First-principles data

Q: What does r2SCAN+rVV10 give for an isolated slab with 5 metal-atom layers built from bulk ferroelectric Pca21 ZrO$_2$ in the (111) orientation (c as polar axis, peroxo groups on both surfaces from 4 additional O per 46 Å² on each) (remark: not checked against measurements)?
A: The mean bond length of peroxide O bound to 3 cations (at the polarization's positive face) is 2.20 Å and the mean Bader charge of peroxide O bound to 3 cations (at the polarization's positive face) is -0.80 e.